{"compound": "Sn2GeSi4C3", "space_group": "Cm", "method": "OFR2", "remark": "doubtful: it includes the strain energy of another functional's geometry", "energy relative to the composition-weighted average of Sn3Si4C3 and Ge3Si4C3 in their Cm forms [meV/atom]": -1.812}
{"compound": "C3 Ge2 Si4 Sn1", "space_group": "#8", "method": "r2SCAN", "remark": "doubtful: the cell and its end members may not have kept one structure", "energy relative to the composition-weighted average of Sn3Si4C3 and Ge3Si4C3 in their Cm forms [meV/atom]": 9.298}